{"compound": "F-43m BP(110) on Immm RbO(011)", "method": "r2SCAN+rVV10", "work of separation [J/m²]": 0.505, "shortest distance across the interface [Å]": 3.44, "interface dipole barrier [eV]": 3.03}
{"compound": "TaC(100) (Fm-3m) grown on K3Bi(0001) (P63/mmc)", "method": "r2SCAN+rVV10", "shortest distance across the interface [Å]": 2.86, "interface dipole barrier [eV]": 1.61}